DFT results

* GaPtZr [P-62m], r2SCAN-relaxed structure: LAK + Boltzmann transport with a constant mean free path (remark: not checked against measurements) transverse orbital magnetoresistance ratio averaged over three axes for field times mean free path of 100 T nm 0.93 %, transverse orbital magnetoresistance ratio averaged over three axes for field times mean free path of 1000 T nm 46 %, orbital LMR at B × MFP = 100 T nm (mean of three axes) 0.66 %, orbital LMR at B × MFP = 1000 T nm (mean of three axes) 26 %
* *CH3CHCH2N(CH3)CH3 → *CH3CCH2N(CH3)CH3 + *H on the Ni/Si-terminated NiSi(111) facet: harmonic transition-state theory on r²SCAN+rVV10//rev-vdW-DF2 (remark: the same calculation in rev-vdW-DF2 missed its lab check on barriers) log10 k_f(200 °C) in s⁻¹ 1.6, log10 k_f(300 °C) in s⁻¹ 3.6, log10 k_f(400 °C) in s⁻¹ 5.0, log10 of the reverse rate coefficient in s⁻¹ per surface site at 300 °C, for unit coverages of the reacting species 0.7
* aqueous equilibrium [Ce(H2O)8]³⁺ + Br⁻ ⇌ [CeBr(H2O)8]²⁺: ωB97M-V/SMD//B3LYP-D4 with 12 explicit outer waters (remark: this method missed its lab check; the method's mean absolute error on like measurements is 1.8 log units) log10 of the complex formation constant at 25 °C -3.3, Δ_rG° at 25 °C 18.8 kJ/mol
* LaOs2Si2 [I4/mmm]: RPBE + Boltzmann transport (remark: the same calculation in r2SCAN missed its lab check) electron-phonon resistivity at 673 K along [100] 65.9 μΩ cm, phonon-limited electrical resistivity along c at 673 K 30.4 μΩ cm, orientationally averaged phonon-limited resistivity at 673 K 47.4 μΩ cm